First-principles data

Formula, System, Functional, Remark, Result
F solute at the Σ5(001) twist GB in bcc Mo, solute coverage 1.01 atoms/nm², PBEsol, the same calculation in r2SCAN missed its lab check, "segregation energy at the most favorable segregation site, referenced to the lowest-energy bulk Mo site (negative means segregation is favorable) -2.27 eV"
amorphous 2:1:1 indium-gallium-zinc oxide, "O atom (bonded to 3 In and 1 Zn; 2.62 Å from the defect) at an O vacancy holding two H (charge 0; as two H on metals; the missing O was bonded to 3 In and 1 Zn; nearest metals In at 2.0 Å, In at 2.2 Å, In at 2.3 Å, Zn at 3.1 Å and Ga at 3.6 Å)", HSE06 on r²SCAN geometries, such values missed their lab check; a learned potential made the glass, ¹⁷O QCC (C_Q) -2.59 MHz
the reaction CH2NCH2* → CH2NCH* + H* on Cu(111), -, rev-vdW-DF2, not checked against measurements, "energy change of the surface reaction, each species adsorbed on its own 0.62 eV"
amorphous 4:2:3 indium-gallium-zinc oxide, "O atom (bonded to 1 In, 1 Ga and 1 Zn at 1.85 to 2.19 Å), defect-free, melt-quenched sample 3", LAK on r²SCAN geometries, such values missed their lab check; a learned potential made the glass, ¹⁷O QCC (C_Q) 5.23 MHz
amorphous 10:1:1 indium-gallium-zinc oxide, "O atom (bonded to 4 In; 3.33 Å from the defect) at an O vacancy (charge +2; the missing O was bonded to 2 In, 1 Ga and 1 Zn; nearest metals Zn at 1.9 Å, In at 2.3 Å, In at 2.5 Å, Ga at 2.5 Å and Ga at 3.6 Å)", LAK on r²SCAN geometries, such values missed their lab check; a learned potential made the glass, ¹⁷O QCC (C_Q) 2.30 MHz
an O vacancy with added H near the interface of amorphous HfO2 on amorphous In3GaZn2O8, 0.5 Å into the amorphous In3GaZn2O8 from interface 1, TASK, one site in one model; shallow levels aren't counted; the passivant doesn't stay bonded at the defect, equilibrium charge state for EF = E_VBM of a-In₃GaZn₂O₈ 3 e; thermodynamically stable charge state for EF at the a-In₃GaZn₂O₈ CBM 1 e
reaction [CH3][N]1[Si]2[N]([CH3])[C]12[CH3]* → cyclo[C(CH3)(NCH3)N(CH3)Si]* on Ru(10-11), -, harmonic transition-state theory on RPBE//rev-vdW-DF2, a pose with a barely broken bond is lower; further bonds break past the saddle, "log10(k_−1/s⁻¹), reverse step, T = 300 °C 8.2"
"methylated amorphous SiO2 (a model of SiOCH), with 2.8 Si-CH3 and 1.4 OH per nm², carrying the product of O-H* + Ru(cymene)(chd) → O-Ru(cymene)(chd·H)*", "reaction Ru(cymene)(chd·H)* + H2 → Ru(chd·H)(H2)* + cymene (with further changes of bonds), simulation cell cross-section 1.45 nm²", optB88-vdW//r²SCAN+rVV10, not checked against measurements; one patch of a glass that a learned potential made; other bonds change too; the slab may have a lower form, reaction energy from the separated reactants to the adsorbed products 0.41 eV; ΔE_rxn (separated reactants → separated products) 1.35 eV; reaction energy for desorption of the gaseous product 0.93 eV